With HSE, we obtain for C on Si's site near the interface of nitrided SiO2 on the polar faces of 4H-SiC (3.2 Å into the 4H-SiC from interface 1, the Si face, (0001), of 4H-SiC against nitrided SiO2, at a site bonded to 4 C) (remark: one site in one model) a net spin polarization N↑ − N↓ in charge state +1 of 1 μ_B, a shortest bond length of the C atom, to C, charge state +1 of 1.504 Å, an IAO partial charge on C (charge state +1) of 0.21 e and a Hirshfeld spin population of the most spin-polarized atom, C, charge state +1 of 0.57 μ_B.

With RPBE + transition-state theory with a kT/h prefactor, we obtain for oxygen vacancy near the Si<sub>4</sub>O<sub>5</sub>N<sub>2</sub>/Si(001) interface (0.3 Å into the amorphous Si4O5N2 from interface 1, total charge 0, reaction: Si-Si + H2S → Si-SH + H-Si) (remark: one path at one site in one model; not checked against measurements) a log10 of the ZPE-corrected forward rate constant in s⁻¹ at 125 °C of -14.4, a log10 of the ZPE-corrected forward rate constant in s⁻¹ at 400 °C of -3.0, a log10 k<sub>r</sub> (s⁻¹, ZPE-corrected, T = 125 °C) of -9.2 and a log10 k<sub>r</sub> (s⁻¹, ZPE-corrected, T = 400 °C) of 0.1.